DFT results

trigonal sodium aluminum molybdate (P-3m1, #164) by PET-MAD-S 1.6 (machine-learned potential) => G_Hill 26.15 GPa, VRH-averaged elastic modulus E 67.49 GPa, elastic tensor component C11 148.2 GPa, elastic tensor component C12 67.86 GPa, elastic tensor component C13 21.64 GPa, elastic tensor component C33 51.80 GPa
orthorhombic I2LiO4Sb3 (Amm2, #38) by SevenNet-l3i5+D3(BJ) (machine-learned potential) => G_Hill 24.02 GPa, VRH-averaged elastic modulus E 62.33 GPa, ν_VRH 0.297, longitudinal wave speed c_L in a polycrystal 3.704 km s⁻¹, transverse elastic wave velocity in the polycrystal 1.989 km s⁻¹, elastic-constant Debye temperature T_D 248.4 K
tetragonal AsCuN2 (I-42d, #122) by GAM => G_Hill 67.07 GPa, VRH-averaged elastic modulus E 172.0 GPa, elastic tensor component C11 189.4 GPa, elastic tensor component C12 88.70 GPa, elastic tensor component C13 107.7 GPa, elastic tensor component C33 202.7 GPa
orthorhombic CGeHf3 (Cmcm, #63) by MACE-MPA-0 (machine-learned potential) => G_Hill 84.71 GPa, VRH-averaged elastic modulus E 216.9 GPa, ν_VRH 0.280, longitudinal wave speed c_L in a polycrystal 4.729 km s⁻¹, transverse elastic wave velocity in the polycrystal 2.614 km s⁻¹, elastic-constant Debye temperature T_D 339.8 K